Computed values

| Compound | Space group | Case | Method | Remark | Mean phonon-defect scattering rate from the force-constant change alone (2 THz) [ns⁻¹] | Mean phonon-defect scattering rate from the force-constant change alone (3 THz) [ns⁻¹] | Mean phonon-defect scattering rate from the force-constant change alone (4 THz) [ns⁻¹] | Mean phonon-defect scattering rate from the force-constant change alone (6 THz) [ns⁻¹] | Mean phonon-defect scattering rate from the force-constant change alone (8 THz) [ns⁻¹] | Mean phonon-defect scattering rate from the force-constant change alone (12 THz) [ns⁻¹] |
|---|---|---|---|---|---|---|---|---|---|---|
| 4H-SiC | P63mc | interstitial B, 4H polytype, charge +3, no free-carrier scattering, 1e20 defects/cm³ | r2SCAN + T-matrix and Boltzmann transport | this method missed its lab check on dopants that give free carriers; the defect's scattering is probably a little low | 0.016 | 0.11 | 0.46 | 4.5 | 44 | 150 |